Simulation summary

Crystal & Symmetry & Case & Method & Remark & Result \\
\hline
the reaction MoO(OH)Br2* + H* → MoOBr2* + H2O* on Mo(110) & - & - & r2SCAN+rVV10//rev-vdW-DF2 & this method puts whole depositions too far uphill & reaction energy at infinite separation of the adsorbed species 1.50 eV \\
Ir(100) slab, initially bare, with H surface coverage of 3.4 atoms per square nanometre & - & reaction H(g) → H(surface), 1.18 nm^2 surface supercell & r2SCAN+rVV10 & this method missed its lab check & integral reaction energy at this coverage, averaged from zero coverage -3.15 eV \\
isolated Ca⁰–Te⁰ atom pair & - & for the lowest-energy unrestricted determinant found & scalar-relativistic PBE0 & unlike r2SCAN's & difference between the numbers of majority- and minority-spin electrons at 0.35 Å 0.00; difference between the numbers of majority- and minority-spin electrons at 1.4 Å 0.00 \\
first transition state in the aqueous oxidation of the Si-Si bond of Si(OH)3-SiH3 (a cluster model of silicon) by HO2⁻ & - & 4 further explicit waters, etchant at 1 mol/L, multistep oxidation; at this point: Si-O forms & ωB97M-V/SMD//B3LYP-D4 & - & Wiberg bond index of the Si–Si bond to the leaving group 0.90; intrinsic atomic orbital (IAO) charge on the Si center 1.51 e; IAO charge on the leaving Si 0.31 e; Wiberg index for the partially formed Si-O bond 0.16 \\
amorphous In-Ga-Zn oxide (In:Ga:Zn = 1:3:2) & - & O atom (neighbours Ga at 1.87 Å (which has 4 O), Zn at 1.99 Å (5 O), In at 2.13 Å (4 O); 5.29 Å from the defect) at an O vacancy (charge +1; the missing O was bonded to 2 Ga and 1 Zn; nearest metals Zn at 2.0 Å, Ga at 2.3 Å, Ga at 2.4 Å, Ga at 3.0 Å and In at 3.4 Å) & LAK on r2SCAN geometries & not checked against measurements; a learned potential made the glass; this form is never the stable one in HSE06 & A$_{iso}$(¹⁷O) -101 MHz; smallest-magnitude ¹⁷O A-tensor principal component -84.0 MHz; intermediate-magnitude principal value of the ¹⁷O hyperfine tensor -84.0 MHz; principal ¹⁷O hyperfine coupling constant of largest magnitude -135 MHz \\
amorphous InGaZnO4 (cooled at 270 K/ps) & - & O atom (bonded to 3 In and 1 Ga; 2.74 Å from the defect) at an O vacancy holding one H (charge -1; as H on metal; the missing O was bonded to 2 In and 2 Zn; nearest metals Zn at 1.9 Å, In at 2.0 Å, In at 2.5 Å, Zn at 2.8 Å and In at 3.5 Å) & DFT-r2SCAN & such values missed their lab check; a learned potential made the glass; metals trap two of the electrons, and in HSE06 such forms are almost never as stable as charge +1; includes a lasting rearrangement of the glass & ¹⁷O C_Q -3.38 MHz; EFG asymmetry parameter η 0.23 \\
amorphous In2O3 & - & O atom (bonded to 3 In; 2.63 Å from the defect) at an O vacancy (charge +2; the missing O was bonded to 4 In; nearest metals In at 2.2 Å, In at 2.3 Å, In at 2.3 Å, In at 2.7 Å and In at 3.6 Å) & DFT-r2SCAN & not checked against measurements; a learned potential made the glass; includes a lasting rearrangement of the glass; without the cell's charged background, about 0.2 eV higher per unit of positive charge; with the core hole its sign may differ & initial-state oxygen 1s core-electron binding energy minus its mean value in the film without defects -0.07 eV; defect-induced initial-state shift in the O 1s binding energy of the same atom -0.06 eV \\
amorphous In-Ga-Zn oxide (In:Ga:Zn = 2:1:1) & - & H atom (of a hydroxyl; nearest O at 0.975 and 2.05 Å; its O has Ga at 1.92 Å (which has 5 O), Zn at 2.03 Å (5 O), In at 2.35 Å (4 O)) at interstitial H (charge -1; as a hydroxyl; nearest metals Ga at 2.4 Å, Zn at 2.6 Å, Ga at 2.6 Å, Ga at 2.6 Å and In at 2.9 Å) & DFT-r2SCAN & such values missed their lab check, which had only other elements; a learned potential made the glass; the structure isn't a minimum in HSE06; metals trap two of the electrons, and in HSE06 such forms are almost never as stable as charge +1; includes a lasting rearrangement of the glass & ²H NMR quadrupolar coupling parameter C_Q 0.265 MHz; EFG asymmetry parameter η 0.05 \\
wurtzite gallium nitride & P6$_3$mc, hexagonal & O$_\text{i}$ center, spin magnetic moments of 1 and 0 μB in charge states -1 and -2, respectively, metastable in charge state -1 & DFT-HSE06 & one charge is never the lowest (negative U); the carrier changes its orbital on the way; such barriers missed their lab check, and real ones can be far lower & electron capture barrier E$_b$ (classical, CCD, initial charge state q = -1) 0.02 eV; nonradiative electron capture barrier in the Marcus approximation, charge state -1 before capture 0.07 eV; Marcus barrier for hole capture in charge state -2 0.21 eV \\
SiN(C(CH3)(NCH3))(CH3) adsorbed on Ru/Si-terminated CsCl-type RuSi(110) & - & - & optB88-vdW//rev-vdW-DF2 & the same calculation in rev-vdW-DF2 missed its lab check & ΔE$_{form}$ (ref. CH$_4$(g), NH$_3$(g), SiH$_4$(g), H$_2$(g)) 2.87 eV \\
monoclinic hafnium oxide & - & B$_\text{i}$ center, spin magnetic moments of 0 and 1 μB in charge states +3 and +2, respectively, metastable in charge state +3 & DFT-r2SCAN & one charge is never the lowest (negative U); this method missed its lab check & (+3/+2) CTL above the VBM 3.32 eV; (+3/+2) CTL below the CBM 1.27 eV \\
Al(N(CH$_3$)$_2$)Cl(ads) → Al(N(CH$_3$)$_2$)(ads) + Cl(ads) on γ-TiAl(110) (Al termination) & - & - & harmonic transition-state theory on RPBE//rev-vdW-DF2 & - & lg(k$_{fwd}$/s⁻¹) at 200 °C 3.9; lg(k$_{fwd}$/s⁻¹) at 300 °C 5.5; lg(k$_{fwd}$/s⁻¹) at 400 °C 6.5; log10 of the site-normalized backward rate constant in s⁻¹ at unit coverages, 300 °C 12.7 \\
amorphous WO3 with 4.1 OH per nm² (a model of tungsten's native oxide) versus methylated amorphous SiO2 (a model of SiOCH), with 2.8 Si-CH3 and 1.4 OH per nm² & - & initial uptake of bis(ethylcyclopentadienyl)ruthenium after the inhibitor bis(dimethylamino)dimethylsilane (100 Pa; a layer with a one-molecule gap in each cell wherever it stays, which leaves SiOCH with none), precursor pressure at the surface 10 Pa & transition-state theory on rev-vdW-DF2//r2SCAN+rVV10 (no better than guessing on published processes) & this method missed its lab check on sticking probabilities; first steps on ideal surfaces, not a film's selectivity; one patch of a glass that a learned potential made; the slab may have a lower form; this approach missed its lab check on selectivity; uptake on SiOCH may be too high; uptake on oxidised W is rough & log₁₀(r(oxidised W)/r(SiOCH)), T = 250 °C 2.3; log₁₀(r(oxidised W)/r(SiOCH)), T = 350 °C 1.2 \\
Cl-terminated α-cristobalite SiO$_2$(101) (4.9 Cl/nm²) & - & reaction HfCl4 → HfCl3* + Cl* (opening one of the surface's Si-O bonds), simulation cell cross-section 1.63 nm² & r2SCAN+rVV10 & not checked against measurements & E(adsorbed products) − E(separated reactants) 1.55 eV \\
vapor-phase conversion of TaBr$_5$ and Si$_2$H$_6$ into TaHBr$_4$ and SiH$_3$SiH$_2$Br by exchange of ligands & - & - & ωB97X-D3(BJ) & - & r(Ta–H) for the bond formed in the first product 1.72 Å; Mayer's bond order for the new tantalum-hydrogen bond in the first-listed product 0.95; Hirshfeld partial charge on the Ta atom of the first product 0.47 e; length of the newly formed Si–Br bond in the second product 2.23 Å; Si-Br Mayer BO (bond formed, product 2) 1.11; Hirshfeld (stockholder) charge on the reaction-centre Si of the second product 0.22 e \\
I atom loss from gaseous SnBrI to form SnBr & - & - & ωB97M-V//ωB97X-D3(BJ) & not checked against measurements & bond dissociation energy D_0 2.56 eV \\
A15 Nb$_3$Si & Pm$\bar{3}$n, cubic & r2SCAN-relaxed structure & PBEsol + Boltzmann transport with a constant mean free path & the same calculation in r2SCAN missed its lab check; the lattice has imaginary phonons at 295 K in one or more functionals & Hall carrier density at 295 K from the absolute value of the average Hall coefficient 3.71 ×10²² cm⁻³; Hall mobility per nanometre of carrier mean free path (T = 295 K) 1.83 cm²/(V s) \\
hexagonal AlPdY & P$\bar{6}$2m, hexagonal & r2SCAN-relaxed structure & r2SCAN + Boltzmann transport with a constant mean free path & this method missed its lab check; may not be converged; the bands' parts of the mean Hall coefficient nearly cancel, so unequal scattering could change even its sign; so anisotropic that a polycrystal's value can lie far from the mean & ordinary low-field Hall coefficient R$_H$ for B ∥ a at 295 K (negative for electrons) 0.617 ×10⁻¹⁰ m³/C; R$_H$ (ordinary, B → 0, B ∥ c, T = 295 K, negative if electron-like) 0.302 ×10⁻¹⁰ m³/C; ordinary Hall effect (OHE) coefficient averaged over orientations at 295 K (weak field, negative for electrons) 0.512 ×10⁻¹⁰ m³/C \\
amorphous In-Zn-O with In:Zn = 1:1 & - & Zn atom (bonded to 4 O; 3.79 Å from the defect) at interstitial H (charge -1; as H on metal; nearest metals Zn at 1.7 Å, In at 1.9 Å, Zn at 2.5 Å, Zn at 3.2 Å and In at 3.3 Å) & HSE06 on r2SCAN geometries & such values missed their lab check; a learned potential made the glass; usually not the lowest form at this charge & ⁶⁷Zn C_Q -22.8 MHz \\
atomic Cl adsorbed on Ni/Si-terminated NiSi(111) precovered with 3.5 Cl per nm² & - & cell cross-section 1.16 nm^2 & optB88-vdW//rev-vdW-DF2 & the same calculation in rev-vdW-DF2 missed its lab check on clean surfaces & ΔE$_{ads}$ (negative for stable adsorption) -3.31 eV; adsorption energy relative to that on the clean surface (positive = destabilized) 0.51 eV \\
amorphous Al2O3 with 7.2 OH per nm² & - & reaction O-[C2H5]* + MoCl5 → O-MoCl4* + [C2H5]Cl at a full inhibitor layer of iodoethane (bound by EtI + H* → C2H5* + HI; 4.5 per nm²), 1.11 nm² cell, gas at 10 Pa & transition-state theory on optB88-vdW//r2SCAN+rVV10 & not checked against measurements; from a constrained structure, not a true saddle; one patch of a glass that a learned potential made; the slab has a lower form; with estimated vibrations & log10 of the forward rate constant from the adsorbed state (s⁻¹) at 400 °C -8.6 \\
regular Al-O bond near the interface of Al2O3 on Ga-terminated GaAs(001) & - & 1.2 Å into the amorphous Al2O3 from interface 1, the upper cation-terminated (001) face of GaAs against Al2O3, total charge 0, reaction: Al-O + HF → Al-F + H-O & DFT-HSE06 & one path at one site in one model; the bonds that change differ from those named; may include a change elsewhere in the stack; not checked against measurements & saddle-point energy relative to the neutral site and HF at infinite separation 0.89 eV; energy change from the isolated neutral site and gaseous HF to the final state -0.68 eV \\
fluorine substituting for oxygen in amorphous indium gallium zinc oxide (In:Ga:Zn = 3:2:1) & - & E$_F$ at CBM, vs. ½F$_2$ and ½O$_2$, original O-site coordination: 1 Zn (2.01 Å) + 2 In (2.04, 2.10 Å) & DD-PBE0 & a learned potential made the glass; not checked against measurements; one site in one model & formation energy of the defect in the +1 charge state -1.20 eV; formation energy of the defect in the -1 charge state -0.49 eV \\
diamond cubic silicon & - & Cr$_\text{Si}$ center, charge 0, spin 1, about Td symmetry, nucleus: Si with 4 Si at 2.35 to 2.36 Å, 5.95 Å from the atom with the most spin, mean of 12 alike & DFT-HSE06 & may be spin-contaminated; the isotropic part lacks core polarization & isotropic part of the ²⁹Si hyperfine tensor 4.98 MHz; ²⁹Si anisotropic HFCC A$_{aniso}$ (A∥ = A$_{iso}$ + 2A_aniso) 1.11 MHz \\